{"compound": "IrRh3Cu3", "space_group": "P63/m, no. 176", "system": "neutral missing iridium atom, 28 atoms per supercell", "method": "DFT (LDA)", "density of states within about 0.4 eV of the Fermi energy [states/eV per atom]": 1.096}
{"compound": "Cu2AgAl3", "space_group": "P4/mmm, no. 123", "method": "DFT (PBEsol)", "density of states within about 0.4 eV of the Fermi energy [states/eV per atom]": 0.311}
{"compound": "Ag2AuSn", "space_group": "Cmcm", "method": "hybrid DFT (HSE06)", "density of states within about 0.4 eV of the Fermi energy [states/eV per atom]": 0.227}
{"compound": "Ti5VGa6", "space_group": "Immm", "method": "optPBE-vdW", "density of states within about 0.4 eV of the Fermi energy [states/eV per atom]": 0.696}
{"compound": "Ag2SnBiTe4", "space_group": "P2/m, no. 10", "method": "r2SCAN+SOC", "density of states within about 0.4 eV of the Fermi energy [states/eV per atom]": 0.305}
{"compound": "Ir2NiCu2Al5", "space_group": "Amm2", "system": "Si substituting for Al (next to 6 Al, 6 Cu and 2 Ni), 1 in 20", "method": "DFT (PBEsol)", "density of states within about 0.4 eV of the Fermi energy [states/eV per atom]": 0.306}
{"compound": "RuPt2O6", "space_group": "P-31m, no. 162", "method": "SCAN", "density of states within about 0.4 eV of the Fermi energy [states/eV per atom]": 0.297, "spin polarization near the Fermi level [%]": -90.21, "largest local spin magnetic moment μ_spin [μB]": 1.393}
{"compound": "TaVMo6", "space_group": "P4/mmm, no. 123", "method": "optB88-vdW", "density of states within about 0.4 eV of the Fermi energy [states/eV per atom]": 0.556}
{"compound": "MgAg6Bi", "space_group": "P-6m2", "system": "Cd substituting for Mg, 1 in 6", "method": "DFT (r2SCAN)", "density of states within about 0.4 eV of the Fermi energy [states/eV per atom]": 0.306}
{"compound": "Zr10Ga3Bi3", "space_group": "P-62m", "system": "Ta substituting for Zr (next to 3 Bi, 3 Ga and 2 Zr), 5% Ta", "method": "DFT (r2SCAN)", "density of states within about 0.4 eV of the Fermi energy [states/eV per atom]": 0.583}
{"compound": "Ca2AuCu", "space_group": "P4/mmm, no. 123", "system": "neutral missing calcium atom, 32 atoms per supercell", "method": "hybrid DFT (HSE06)", "density of states within about 0.4 eV of the Fermi energy [states/eV per atom]": 0.537}
{"compound": "TiPd5Si", "space_group": "P4/mmm, no. 123", "method": "MS2", "density of states within about 0.4 eV of the Fermi energy [states/eV per atom]": 0.509}